We ran HSE on ordered Sc₂TiMg₀.₅Zn₀.₅N (I4/mmm, #139) (remark: doubtful: the cell and its end members may not have kept one structure) and found that its energy of mixing from Sc2TiZnN and Sc2TiMgN in the P4/mmm structure is 9.503 meV/atom.